SnF3 in C2/c by r2SCAN shifted to the HSE06 gap => index of refraction along b at a wavelength of 589 nm 1.63, refractive index at 589 nm at 6° to the c axis 1.65, refractive index at 589 nm nearly parallel to a* 1.66
HgAl2Te3Se in P1 by r2SCAN+rVV10 => electron effective mass mn* (density of states) 0.26 mₑ, Nc at 300 K 3.3e+18 cm⁻³, spacing of the two lowest CBs 1.17 eV, effective hole mass 0.79 mₑ, density of states effective mass of holes 2.0 mₑ, VB effective density of states at 300 K 7e+19 cm⁻³
YRh2Zn2 in P4/mbm by r2SCAN => nearest-neighbour spacing d(Zn–Zn) 2.44 Å, dNN(Rh–Zn) 2.59 Å, dNN(Y–Zn) 2.88 Å
MgCu5Zn7 in Imm2 by r2SCAN => 3d-projected electron count per Cu site in the occupied bands 9.8, occupied Cu 3d band center relative to the Fermi level -3.40 eV, 3d-projected electron count per Zn site in the occupied bands 10, occupied Zn 3d band center relative to the Fermi level -7.67 eV